First-principles data

We ran r²SCAN on Cu1 Ga1 S4 Zn2 (I4̄2m) and found that its wavenumber of the lowest-lying optical phonon at the Brillouin zone centre (negative if imaginary) is 87.36 cm⁻¹, its isotropic average of the lattice thermal conductivity tensor at room temperature is 15.69 W/mK, its phonon thermal conductivity κ_ph in the plane normal to c at room temperature is 15.38 W/mK, its lattice thermal conductivity in the c direction at room temperature is 16.30 W/mK and its direction-averaged lattice contribution to the thermal conductivity at room temperature with every element isotopically pure is 15.95 W/mK.
When Ag2 Li1 Pd3 Sc6 (Immm) is calculated with GGA-PBEsol, the mean density of states in a window of roughly ±0.4 eV centred on E_F is 0.828 states/eV per atom, the Hill-averaged shear modulus G_H is 35.03 GPa, the aggregate Young's modulus Y (VRH) is 93.80 GPa, the highest Γ-point phonon frequency of the simulation cell is 378.1 cm⁻¹, the excess enthalpy over a mechanical mixture of Fm3̄m Sc₂PdAg and Fm3̄m Sc₂PdLi is -1.427 meV atom⁻¹ and the VRH Poisson's ratio is 0.339.
When Ag1 Pt2 Ta1 (I4/mmm) is calculated with HSE, the Debye temperature Θ_D from the average sound velocity is 301.4 K.
We ran GGA-PBEsol on SrGeTa2O8 (C2/m) and found that its incompressibility is 50 GPa.
We ran HSE on ordered Hf₀.₂₅Zr₀.₇₅VGe (I4mm) and found that its mean density of states in a window of roughly ±0.4 eV centred on E_F is 0.344 states/eV per atom.
We ran r²SCAN on Ge1 Hg1 Na2 S1 Se3 (Cm) and found that its ρ_calc is 4.741 g cm⁻³, its average nearest-neighbour interatomic distance is 2.479 Å, its a is 7.808 Å, its b lattice parameter is 8.166 Å, its cell parameter along the c axis is 6.871 Å and its cell angle beta (conventional cell) is 109.8 degrees.
When Al3 Cu2 (P3̄m1) (sheared by +2.4% between the [112̄0] and [0001] axes) is calculated with GGA-PBEsol, the mean density of states in a window of roughly ±0.2 eV centred on E_F is 0.254 states/eV per atom, the strain energy is 1.504 meV atom⁻¹ and the shear component of the stress tensor is 1.275 GPa.
When Ga1 Hf1 Ni1 Pd1 (F4̄3m) is calculated with r²SCAN, the mean density of states in a window of roughly ±0.2 eV centred on E_F is 0.599 states/eV per atom, the average Fermi velocity is 4.175 10⁵ m/s, the orientationally averaged unscreened plasma frequency is 4.419 eV and the (ρλ)_avg over directions is 11.20 10⁻¹⁶ Ω m².
When Al2 Ir1 Pt1 (Cmmm) is calculated with MACE-MPA-0 (machine-learned potential), the formation energy per atom is -0.92 eV/atom.
We ran r²SCAN on Ga4Sb3P (P-43m) (-1.5% uniaxial strain along [111]) (remark: without LO-TO splitting) and found that its top zone-centre optical mode is 319 cm⁻¹.
When ordered WGe₀.₅Si₁.₅ (P4/nmm) is calculated with TM, the mean atomic volume is 13.7 Å^3/atom.
When Cu1 Pt2 W1 (Cmmm) is calculated with vdW-DF-cx+SOC, the mean density of states in a window of roughly ±0.4 eV centred on E_F is 0.496 states/eV per atom.
When Al1 Ir1 Ti1 W1 (F4̄3m) is calculated with r²SCAN, the magnetic moment per atom is 0.45 μB/atom.
When ordered AlP₀.₂₅As₀.₇₅ (P4̄m2) (+3% (001) biaxial strain) is calculated with PBEsol+D3(BJ), the mean atomic volume is 22.3 Å^3/atom.
We ran r²SCAN on ordered AgInZrTe₁.₅Se₁.₅ (Pm) and found that its mean atomic volume is 28.3 Å^3/atom.
We ran PET-MAD-S 1.6 (machine-learned potential) on PbS (R3m) and found that its wavenumber of the lowest-lying optical phonon at the Brillouin zone centre (negative if imaginary) is 38.10 cm⁻¹.
When NaGaSe2 (I-42d) is calculated with GGA-PBEsol, the a is 6.653 Å, the cell parameter along the c axis is 9.422 Å, the ρ_calc is 3.992 g cm⁻³ and the average nearest-neighbour interatomic distance is 2.527 Å.
When C1 N4 Ta2 Ti3 (P3m1) is calculated with MACE-MPA-0 (machine-learned potential), the incompressibility is 311 GPa.
When Ni1 Pd1 Si4 (R3̄m) is calculated with PET-OMat-S (machine-learned potential) (remark: doubtful: it relaxed to a cell whose proportions differ from the given one's by over 8%), the Hill-averaged shear modulus G_H is 32.08 GPa, the aggregate Young's modulus Y (VRH) is 89.05 GPa, the c11 is 184.7 GPa, the c12 is 113.5 GPa, the c13 is 104.1 GPa and the c33 is 178.2 GPa.
We ran rVV10 on Cu2Ga2S3Se (R3m) and found that its mean atomic volume is 21.0 Å^3/atom.
When C1 Nb1 Sn1 Ti1 (P6₃mc) (fixed TiNbGaC cell) is calculated with r²SCAN, the average nearest-neighbour interatomic distance is 2.289 Å and the mean distance d_avg of the 12 nearest atoms from the Sn site is 2.968 Å.
We ran HSE on H1 I1 S1 Sr1 (P6₃mc) (fixed SrHSBr cell) and found that its wavenumber of the lowest-lying optical phonon at the Brillouin zone centre (negative if imaginary) is 24.07 cm⁻¹.
We ran r²SCAN on Pt2 Rh1 Sn1 (P4/mmm) (+1.2% [110] uniaxial strain) (remark: without LO-TO splitting) and found that its top zone-centre optical mode is 199 cm⁻¹.
When cubic MnZrF₆ is calculated with GGA-PBEsol (remark: doubtful: two programs disagree under PBEsol), the wavenumber of the lowest-lying optical phonon at the Brillouin zone centre (negative if imaginary) is 17.62 cm⁻¹.
When Cd3 S2 Se1 (Immm) (P = 1 GPa) is calculated with HSE, the maximum distance from Cd to its first-shell neighbors is 2.818 Å and the ΔV/V is -1.267 %.
We ran GGA-PBEsol on Ir1 Sr1 Ta1 (P4/nmm) and found that its incompressibility is 64 GPa.
When Br2 Nb1 Se2 (C2/m) is calculated with HSE06+D3, the theoretical minimum direct band gap is 1.915 eV.
We ran GGA-PBEsol on Cu2 Ge1 Hg1 S2 Te2 (C2) and found that its mean atomic volume is 23.4 Å^3/atom.
We ran B3LYP on Cs1 Hg1 K1 O2 (I4mm) and found that its theoretical minimum direct band gap is 3.843 eV.
When In4GeS3 (I4/mmm) (+2% uniaxial strain along [100]) is calculated with r²SCAN, the mean density of states in a window of roughly ±0.2 eV centred on E_F is 0.246 states/eV per atom, the strain energy is 2.029 meV atom⁻¹ and the axial stress under uniaxial loading (tensile positive) is 1.544 GPa.
We ran GGA-PBEsol on Au9 In1 Sb2 (P3̄m1) (remark: doubtful) and found that its mean density of states in a window of roughly ±0.4 eV centred on E_F is 0.317 states/eV per atom.
We ran GGA-PBEsol on CsKPdI2Cl2 (P2/m) and found that its formation energy per atom is -1.29 eV/atom.